HSE06 predicts that Ge_Si in 3C-silicon carbide (zero net charge) has a Ge–C distance to the 4 nearest C neighbors of 1.95 Å and a Ge–C stretching force constant for the 4 nearest C neighbors of 11.2 eV/Å².